Computed values

Task: estimate the RPBE result for eta-Hf3N2 (uniaxially strained by -1% along [0001]).
Answer: density of states within about 0.2 eV of the Fermi level 0.286 states/eV per atom, energy relative to the unstrained cell 1.288 meV/atom and uniaxial stress, positive in tension -3.132 GPa

Q: What does PBEsol give for HfTa2C2Si [P-3m1]?
A: The density of states within about 0.2 eV of the Fermi level is 0.578 states/eV per atom.